Experiment gives NbC (Fm-3m) a zone-centre TO phonon of 17 THz (zone-centre optical mode, TO and LO not distinguished). According to PET-MAD-S 1.6 (machine-learned potential), NbC [P-6m2] (remark: without LO-TO splitting) has an ω<sub>max</sub>(Γ) of 446 cm⁻¹. At the r²SCAN level, trigonal Pt-Cu-Al compound PtCuAl<sub>3</sub> [P3m1, trigonal] (+2% (0001) biaxial strain, out-of-plane dimension fixed) (remark: without LO-TO splitting) shows an ω<sub>max</sub>(Γ) of 366 cm⁻¹. At the GGA-PBEsol level, InGa4AlP6 [R3] (+2% biaxial strain in the (0001) plane) (remark: without LO-TO splitting) shows an ω<sub>max</sub>(Γ) of 414 cm⁻¹. According to r²SCAN, a freestanding sheet of chromium(III) iodide (remark: without LO-TO splitting) has an ω<sub>max</sub>(Γ) of 255 cm⁻¹.